Formula & Symmetry & System & Theory & Remark & Result \\
\hline
wz-AlN:Mg,Zr with 8.33% Mg and 8.33% Zr as percentages of all cation sites & - & (0001) film, -2% epitaxial strain, one Al40Mg4Zr4N48 SQS supercell & DFT (LDA) & the same calculation in r2SCAN+rVV10 missed its lab check & thickness-extensional coupling factor squared, k_t² 7.3 % \\
amorphous HfO2 with 6.7 F/nm² & - & reaction Hf* + F* + HCOOH(g) → Hf(HCOO)* + HF(g) at a top Hf atom (originally bonded to 5 F and 1 O), 1.19 nm² surface cell & rev-vdW-DF2//r2SCAN+rVV10 & not checked against measurements; one patch of a glass that a learned potential made; the surface is metastable, as it has a lower form & reaction energy of ligand uptake -0.11 eV \\
amorphous SiO2 with 4.1 OH/nm² & - & reaction [C4H10O2Si]H* + MoO2Cl2 → [C4H10O2Si]MoO2Cl* + HCl at a full inhibitor layer of butyltrihydroxysilane (bound by Si(nBu)(OH)3 + H* → SiC4H11O2* + H2O; 2.8 per nm²), less one molecule per cell,, 10 Pa gas pressure, 1.45 nm² cell & transition-state theory on r2SCAN+rVV10 & not checked against measurements; an unconfirmed saddle; one patch of a glass that a learned potential made; the slab has a lower form; with estimated vibrations & log10 of the frequency factor for reaction of the adsorbed molecule in s⁻¹ at 400 °C 13.4; common logarithm of the forward reaction rate coefficient (per second, from the adsorbed state) at 400 °C 7.9 \\
amorphous oxide of Ga and Zn in the atomic ratio 2:1 & - & Zn atom (bonded to 3 O; to 4 O without the defect; 2.48 Å from the defect) at an O vacancy holding one H (charge -1; as H on metal; the missing O was bonded to 2 Ga and 2 Zn; nearest metals Ga at 1.1 Å, Ga at 1.7 Å, Zn at 2.5 Å, Ga at 3.2 Å and Zn at 3.4 Å) & DFT-r2SCAN & not checked against measurements; a learned potential made the glass; metals trap two of the electrons, and in HSE06 such forms are almost never as stable as charge +1; includes a lasting rearrangement of the glass; without the cell's charged background, about 0.2 eV higher per unit of positive charge; with the core hole its sign may differ & initial-state Zn 1s binding energy relative to the average for zinc in the defect-free film 0.73 eV; ΔE_B(Zn 1s, initial state) with respect to the same site in the defect-free cell 0.98 eV \\
reaction of [MoO2(C3H3O4)(OH)(H2O)] with C3H4O4 in water to give [MoO2(C3H3O4)2(H2O)] and H2O & - & ligand, in any protonation state: malonate & r2SCAN-D4/SMD//B3LYP-D4 with no outer waters & not checked against measurements, and ωB97M-V/SMD's mean absolute error on binding constants is 8.1 log units & logarithm of the equilibrium constant (log_10 K) at 25 °C -1.7 \\
HZO (HfZrO4) & Pc, No. 7 & chromium substituting for hafnium, ordered alloy, lowest-energy configuration for each charge state & DFT-HSE06 & the supercell may bias an open shell's anisotropy; not checked against measurements & lowest principal value of the force dipole tensor at defect charge q = -1, Fermi level at the top of the valence band (positive when it dilates the crystal) -4.3 eV; middle of the three eigenvalues of the elastic dipole P, charge state q = -1, Fermi level pinned at the VBM, P > 0 for expansion -3.0 eV; largest principal value of the elastic dipole tensor in charge state -1 with the Fermi level at the VBM (positive for lattice expansion) 3.6 eV \\
gaseous As(SiMe3)Cl2 & - & name: dichloro(trimethylsilyl)arsine & ωB97X-D3(BJ) & - & As-Si internuclear distance 2.378 angstrom; As–Cl distance (center to ligand) 2.186 angstrom; Cl–As–Cl valence angle 100 degrees; Cl–As–Si angle 94 degrees \\
amorphous In-Zn oxide (In:Zn = 1:3) & - & O atom (bonded to 4 Zn at 1.91 to 2.04 Å), defect-free, quenched sample 1 & HSE06 on r2SCAN geometries & such values missed their lab check; a learned potential made the glass; the sign means little, as η is near 1 & electric quadrupole coupling constant C_Q of the O-17 nucleus 2.10 MHz \\